1. lithium niobite (LiNbO2): DFT-PBEsol (remark: without LO-TO splitting) ω_max(Γ) 706 cm⁻¹
2. ScYAuAg (No. 216): PET-OMAD-S (machine-learned potential) (remark: without LO-TO splitting) ω_max(Γ) 186 cm⁻¹